Calculated properties

| formula | theory | remark | migration barrier of the Cu vacancy [eV] | migration barrier of the Cu self-interstitial [eV] |
|---|---|---|---|---|
| Cu bulk self-diffusion | DFT-PBEsol | the same calculation in r2SCAN missed its lab check | 0.81 | 0.14 |